- hydroxylated α-cristobalite SiO$_{2}$(101) (single silanols, 4.9 OH/nm²), band of the antisymmetric C-H stretch of CH3 bonded to C (4 modes per cell) at the reacting site after the step O-SiMe3* + AlMe2(OiPr) → O-AlMe(OiPr)* + SiMe4 (earlier: SiMe3(NMe2) binds at O-H and loses NMe2 as HNMe2), in-plane cell area of 1.6 nm²: r²SCAN+rVV10 (remark: such values missed their lab check in r2SCAN+rVV10; the product may have lower forms) harmonic vibrational frequency (intensity-weighted average) 3098 1/cm, band position with Morse anharmonic correction 2971 1/cm, harmonic frequency of the deuterated isotopologue (D replacing H) 2295 1/cm